First-principles data

## Mg2O3Zn (Immm, no. 71)
HSEsol results
calculated minimum direct energy gap: 5.54 eV
volumetric mass density: 4.86 g cm⁻³
decomposition energy (negative if stable): 30 meV/atom

## antiperovskite FLi3Se
HSE06 hybrid DFT results
calculated minimum direct energy gap: 5.12 eV

## SrSi7P10 (P1)
HSE06 hybrid DFT results
calculated minimum direct energy gap: 1.48 eV
calculated band-gap energy (incl. SOC): 1.36 eV

## HfO4Ti (P21212, no. 18)
HSE06 hybrid DFT results
calculated minimum direct energy gap: 4.34 eV